First-principles data

Calculations on the reaction Sn-O-H* + SiMe3(NMe2) → Sn-O-SiMe3* + HNMe2 (next cycle's ligand exchange; following O-H* + SnCl4 → O-SnCl3* + HCl and then O-SnCl3* + H2O → O-SnCl2(OH)* + HCl and then O-SnCl2(OH)* + H2O → O-SnCl(OH)2* + HCl and then O-SnCl(OH)2* + H2O → O-Sn(OH)3* + HCl; the grafted Sn is bonded to one O and one OH of the surface) on α-cristobalite SiO2(101) with 4.9 single silanols per nm² (1.63 nm² cell) with r²SCAN+rVV10 (remark: this method missed its lab check on barriers; a barrierless path may exist; a higher saddle may lie on the way; the reference surface relaxed to a lower form; the saddle covers only a later part of the step; the saddle covers only part of the step; the starting fragment isn't quite the equation's) yield a ΔE‡_rev (adsorbed products → TS) of 0.72 eV. With HSE, we obtain for Si dangling bond back-bonded to two Si and one O near the HfSiO4/Si(001) interface (0.7 Å into the Si from interface 1, the upper (001) face of Si against HfSiO4, total charge -1, reaction: Si-H → H in one of that atom's back bonds) (remark: one path at one site in one model; the end is hardly a minimum; a carrier stays in the bands, so the reacting atoms have another charge; this method missed its lab check) a reverse energy barrier of 0.03 eV and a total-energy change from initial to final state of 1.99 eV. With r²SCAN+rVV10, we obtain for the etch step *PH2 + *PH → *P + PH3(g) (PH3 forming from PH2 and a neighbouring PH; once the site has reacted with 3 HBr) on bare (110) surface of GaP (1.25 nm² cell) (remark: not checked against measurements; the initial surface may have a lower form; the product's form varies between like surfaces) a ΔE‡_rev (adsorbed products → TS) of 0.85 eV. Calculations on the etch step (*GeH)(*Si)2SiH + Cl2(g) → (*Si)2SiHCl + *GeHCl (Cl2 breaking the Si-Ge dimer bond) on Si0.5Ge0.5(100)-(2×1):H (one H per dimer atom) (at the Si that starts bonded to H at 1.49, Si at 2.35, Si at 2.36 and Ge at 2.46 Å, whose 2.46 Å bond breaks, 1.22 nm² cell) with rev-vdW-DF2//r²SCAN+rVV10 (remark: r2SCAN+rVV10 missed its lab check on barriers; a lower path may exist; for an etchant aimed at that atom, though a free one may go elsewhere; one random arrangement of the alloy; the molecule's second half may instead land elsewhere or escape) yield a reverse activation barrier of 2.96 eV.